compound & symmetry & method & ΔHf [eV per atom] \\
\hline
Cu5Au & P-62m & r2SCAN+SOC & -0.01 \\